First-principles data

When Fe substituting for Rh in Rh2CuGe (Fm-3m) (1 in 16) is calculated with DFT-HSE06, the substitution energy is 1.07 eV. We ran DFT-r2SCAN on Ni₆InSn (P-6m2, hexagonal) and found that its density of states within about 0.4 eV of the Fermi level is 1.043 states/eV per atom. We ran HISS+SOC on a (010)-oriented surface of Mg₂Zn₃S₄Se (Cm, monoclinic) (film thickness 3.9 Å) and found that its calculated smallest direct gap is 4.552 eV. When an isolated sheet of zirconium(IV) telluride (ZrTe₂) (P6₃mc, hexagonal) (2-layer) is calculated with rev-vdW-DF2 (remark: doubtful: the result may have an error that comes from the set-up or the analysis), the work function is 5.07 eV.